Calculated properties

ordered In0.8Al0.2As (#44) / DFT-r2SCAN (remark: without LO-TO splitting) / highest Γ-point phonon frequency 341 cm⁻¹